When CrS6U2 (space group P21/c, monoclinic) is calculated with r2SCAN, the magnetisation is 0.38 T and the spin polarisation at Fermi level is 99 %.